First-principles data

HSE06 + transition-state theory with a kT/h prefactor predicts that an intact Si–O bond close to the interface of SiO2 on Si0.5Ge0.5(001) strained to the Si lattice (0.8 Å into the amorphous SiO2 from interface 1, total charge 0, reaction: Si-O + HF → Si-F + H-O) (remark: one path at one site in one model; an end point may not be fully relaxed; not checked against measurements) has a log10 of the zero-point-corrected forward rate per second (at 125 °C) of -7.6, a log10 of the zero-point-corrected forward rate per second (at 400 °C) of 1.0, a log10 of the zero-point-corrected reverse rate per second (at 125 °C) of 9.1 and a log10 of the zero-point-corrected reverse rate per second (at 400 °C) of 10.9.